Simulation summary

a-AlF3, reaction Al* + F* + Ga(NMe2)3(g) → Al(NMe2)* + GaF(NMe2)2(g) at a top Al atom (originally bonded to 5 F), lateral cell area of 1.39 nm² by RPBE//r2SCAN+rVV10 (remark: not checked against measurements; one site of one small amorphous model) → ΔE_rxn for the ligand-uptake step 0.65 eV
amorphous HfO2 with an unpassivated surface, reaction Hf(CH3COO)2* + CH3COOH(g) → Hf(CH3COO)3* + H* (on O) at a top Hf atom (originally bonded to 5 O), lateral cell area of 1.19 nm² by r2SCAN+rVV10 (remark: not checked against measurements; a state may be metastable; one patch of a glass that a learned potential made) → ΔE_rxn for the ligand-uptake step -1.16 eV
am-Al2O3 with 7.2 F per nm² of surface, reaction AlI2* + F* + HI(g) → AlI3* + HF(g) at a top Al atom (originally bonded to 2 O and 2 F), lateral cell area of 1.11 nm² by r2SCAN+rVV10 (remark: not checked against measurements; a state may be metastable; one patch of a glass that a learned potential made; the surface is metastable, as it has a lower form) → ΔE_rxn for the ligand-uptake step 1.40 eV
HfF4 (100) surface, reaction Hf(CH3)* + F* + CH4(g) → Hf(CH3)2* + HF(g) at a top Hf atom (originally bonded to 6 F), lateral cell area of 1.52 nm² by rev-vdW-DF2//r2SCAN+rVV10 (remark: not checked against measurements) → ΔE_rxn for the ligand-uptake step 2.55 eV